First-principles data

| Crystal | Space group | Case | Functional | Work function [eV] |
|---|---|---|---|---|
| AlNiHf(10-10) slab | P-62m | d_slab = 11.8 Å | r²SCAN | 4.0 |